Formula	Symmetry	Theory	Shear modulus G [GPa]	Young's modulus [GPa]
Al5As4GaSb2	P-4m2	r²SCAN+rVV10	40	101